Calculated properties

ordered In0.75Ga0.25N (21-30) surface in P63mc, no. 186
functional: r2SCAN+rVV10
surface energy: 1.77 J/m²

Ag2CdSiO4 in Pc
functional: r2SCAN+rVV10
shear modulus: 13 GPa
Young's modulus: 38 GPa

Zr3CuN in Cmcm, no. 63
functional: r2SCAN meta-GGA
magnetic moment: 0.00 μB per atom

MnPtAl in P63/mmc, no. 194
functional: RPBE
remark: on (0001)
potential of zero charge in RPBE: -1.24 V
double layer's capacitance in RPBE: 21.6 μF/cm²

Li4Sr2YAlSiN6 in Cm, no. 8
functional: r2SCAN meta-GGA
theoretical least direct gap: 3.09 eV

Zn8Ga4NbSb3N16 (2-11) surface in P1, no. 1
functional: r2SCAN meta-GGA
remark: may be polar
surface energy: 1.42 J/m²

Pt2Ga3Ge in Pn-3m, (111) surface
functional: r2SCAN meta-GGA
work function: 4.43 eV

Li7Hf14N18 in P-3
functional: r2SCAN meta-GGA
volume: 12.3 Å³ per atom

Sc2Co3Ga in P63/mmc, no. 194
functional: DFT (PBEsol)
magnetic moment: 0.00 μB per atom

AcB6 in Pm-3m, no. 221
functional: DFT (PBEsol)
magnetic moment: 0.00 μB per atom

Ag2SiSe3 in Cmc21, no. 36
functional: HSE06 hybrid DFT
theoretical band gap: 1.48 eV

B-Nb2O5
functional: a fit to the RPA's screening (on r2SCAN's bands)
inverse range of the screening: 1.39 Å⁻¹

Ta2ReFeAl2 in Cmcm, no. 63
functional: r2SCAN meta-GGA
spin polarisation of the current, negative for the minority spin: -3 %
lowest plasma frequency of any direction: 2.56 eV
highest plasma frequency of any direction: 3.74 eV
resistivity times mean free path: 17.1 10⁻¹⁶ Ω m²
resistivity times mean free path, along the best axis: 12.3 10⁻¹⁶ Ω m²
resistivity times mean free path, along the worst axis: 22.4 10⁻¹⁶ Ω m²

CaMgAl2Si2N6 in Pc, no. 7
functional: r2SCAN meta-GGA
density: 3.21 g/cm³
energy above competing phases: 24 meV/atom
cohesive energy: 5.55 eV/atom

Hf2Rh2In in P4/mbm, no. 127
functional: r2SCAN meta-GGA
bulk modulus: 160 GPa

Rh5IrAs3 (031) surface in Imm2, no. 44
functional: the study of adsorption in BEEF-vdW (on RPBE's structures)
spread of the adsorption energy of H over BEEF-vdW's ensemble: 0.12 eV
spread of the adsorption energy of S over BEEF-vdW's ensemble: 0.17 eV
spread of the adsorption energy of H less that of S over BEEF-vdW's ensemble: 0.10 eV